Computed values

compound; symmetry; system; lab value; method; remark; result
V4N3; I4/mmm; -; -; r2SCAN+SOC; -; cell volume per atom 9.4 Å^3/atom
NiCoGe4; R-3m; under 5 GPa pressure; -; PBEsol; -; theoretical VBM–CBM gap 0.00 eV
Sn2SrBaSe4; P2/m; -; -; HSE06; -; electron effective mass m* 0.24 m_0
NiRh2CoLa2; C2/m; -; -; MACE-MPA-0 (machine-learned potential); -; "arithmetic mean of the Voigt and Reuss shear moduli 29.50 GPa; Hill-averaged Young's modulus 81.22 GPa; Γ-point frequency of the computational cell's topmost phonon branch 208.2 cm^-1; energy relative to the composition-weighted average of La2Rh3Ni and La2Co3Ni in their R-3m forms -9.831 meV atom⁻¹; Poisson's ratio νH in the Hill approximation 0.377; vL (polycrystal) 4.005 km s⁻¹"
Hf2CP; P6_3/mmc; -; -; HISS+SOC; -; average DOS within approximately ±0.2 eV of the Fermi level 0.293 states/eV per atom
Ga2Cd3ZnSr2Si2; C2; -; -; LDA; doubtful: it includes the strain energy of another functional's geometry; formation energy from the elements -0.35 eV atom⁻¹
Ni3Ge; P6_3/mmc; +2.4% uniaxial deformation along [1-100]; -; r2SCAN+rVV10; -; "average DOS within approximately ±0.2 eV of the Fermi level 0.636 states/eV per atom; E_strain 4.678 meV atom⁻¹; tension-positive uniaxial stress 5.597 GPa"
Sc2CF2; P-3m1; -; -; PBEsol; -; "elastic stiffness coefficient c33 20.43 GPa; elastic stiffness coefficient c44 27.86 GPa; Poisson's ratio νH in the Hill approximation 0.174; vL (polycrystal) 5.481 km s⁻¹; speed of sound (shear waves, polycrystal) 3.444 km s⁻¹; elastic-constant Debye temperature TD 482.5 K"
Cd2SrO3; Immm; lattice fixed to that of SrZn2O3; -; DD-RSH-CAM; -; theoretical VBM–CBM gap 2.47 eV
NbAuLi; Cmme; -; -; HSE06; -; average DOS within approximately ±0.2 eV of the Fermi level 0.337 states/eV per atom
anti-K2NiF4-type Ca4Sb2O; -; -; -; SG4; -; theoretical VBM–CBM gap 0.77 eV
Na6OS2; P-3m1; -; -; HSE06; -; electron effective mass m* 0.29 m_0
ReCr5; P2/m; -; -; r2SCAN; doubtful; magnetic moment per atom 0.08 μB/atom
AgC2N3; Pnma; -3% uniaxial deformation along [001]; -; HSE06; -; theoretical VBM–CBM gap 5.00 eV
Sr2AgBr5; C2/c; -; -; PBEsol; -; cell volume per atom 28.7 Å^3/atom
InAl7N5P3; Pm; -; -; HSEsol; -; hole conductivity effective mass (directional harmonic mean) 0.463 m_0
SnRu3Zr2; P-3m1; -; -; HSE06; -; theoretical VBM–CBM gap 0.75 eV
AlN; F-43m; +2% biaxial strain parallel to (001); unstrained AlN (zincblende, F-43m): band gap 5.34 eV; HSE06; -; theoretical VBM–CBM gap 4.38 eV
Ga3In2As4Sb; Imm2; -; -; PBEsol; -; cell volume per atom 26.0 Å^3/atom
VLiMgO4; Cmcm; under 5 GPa pressure; -; HSE06+BSE; -; "binding energy E_bind of the lowest momentum-direct exciton 1.970 eV; photon energy of the first optically allowed exciton resonance 3.530 eV; real part of the complex refractive index at 589 nm with excitonic effects 1.987"
CdLiKTe2; P3m1; -; -; LAK; doubtful: it includes the strain energy of another functional's geometry; formation energy from the elements -0.98 eV atom⁻¹
NaHfZrN3; C2/m; -; -; r2SCAN+D3(BJ)-ATM; -; theoretical VBM–CBM gap 2.25 eV
Th2ZnMgN4; Pmm2; -; -; PBEsol; -; cell volume per atom 15.3 Å^3/atom
CuAg3; P4/mmm; -; -; HSE06; doubtful; Fermi-surface average of vF 14.42 10⁵ m/s